amorphous phase of GeS₂, one HCl molecule, most stable location in one simulation box, center-to-nearest-atom distance in undisturbed glass: 2.92 Å, shortest contact: H···S 2.12 Å / r2SCAN on r2SCAN+rVV10 geometries (remark: not checked against measurements; a learned potential made the glass; for the intact gas, which may also react with the glass) / gas insertion energy E_ins (w.r.t. the free gas, negative for binding) -0.10 eV
SiCl3 adsorbed on Si-terminated TaSi2(10-12) precovered with 7.9 Si per nm², 1.53 nm² cell / RPBE//rev-vdW-DF2 (remark: the same calculation in rev-vdW-DF2 missed its lab check on clean surfaces) / E_f [HCl(g)/SiH₄(g)/H₂(g) reference] -1.98 eV / adsorption energy difference from the bare surface (positive if weaker) 0.20 eV
the reaction AlH3I* → AlH3* + I* on Al/Cu-terminated η2-CuAl(001) (axes b < c < a) / rev-vdW-DF2 / d(Al–I) at the transition state for the bond being cleaved 3.85 Å / magnitude of the imaginary vibrational wavenumber at the saddle point, slab kept rigid 3 1/cm / net atomic Bader charges summed over the adsorbate in the transition state -1.12 e / ZPE correction to the forward barrier -0.04 eV
Rh(100) with adsorbed RhCl(PF₃) / optB88-vdW//rev-vdW-DF2 (remark: the same calculation in rev-vdW-DF2 missed its lab check) / ΔE_f (vs. Rh(s), HCl(g), HF(g), PH₃(g), H₂(g)) -3.87 eV
GaAs (F-43m), P on As's site at the As core of the Lomer edge dislocation, Burgers vector 1/2⟨110⟩, line along ⟨110⟩, glide plane (001), core structure: 5/7 ring, one defect per 16.0 Å of line / HSE06 on r2SCAN geometries (remark: the same calculation in r2SCAN missed its lab check in Si; the crystal between the cell's cores is strongly sheared) / E_b to the dislocation (q = 0, E_b > 0 attractive) 0.30 eV
amorphous oxide with a metal composition of In:Ga:Zn = 3:2:1, O atom (bonded to 2 In and 1 Ga; to 3 In and 1 Ga without the defect; 2.89 Å from the defect) at interstitial H (charge +1; as a hydroxyl; nearest metals Ga at 2.4 Å, In at 2.5 Å, In at 2.8 Å, In at 2.9 Å and In at 3.0 Å) / HSE06 on r2SCAN geometries (remark: such values missed their lab check; a learned potential made the glass) / NQCC C_Q for ¹⁷O 4.72 MHz
Hf(HPO₄)(H₂PO₄)(OH)₃(H₂O)²⁻ ion in water solution, distorted octahedral, singlet, ligand bound by 2 phosphoryl O, protonated at phosphoryl O ×3; ligand, in any protonation state: phosphate / B3LYP-D4/C-PCM with no outer waters / r(O–H) for the most positive H 0.971 Å / zero-point energy correction 334.3 kJ/mol / ligancy of Hf 6
bare MgO(100), top Mg atom (originally bonded to 5 O) carrying 2 Cl and 1 NMe3 (the surface has 2 H on its O atoms), 1.41 nm² cell / r2SCAN+rVV10 (remark: a state may be metastable) / net Bader charge on the Mg atom 1.74 e / sum of the Bader charges of the ligands -1.72 e / distance the Mg atom is displaced outwards 1.41 Å / shortest Mg–surface bond length 2.06 Å / remaining back-bond count of the Mg atom to the surface 2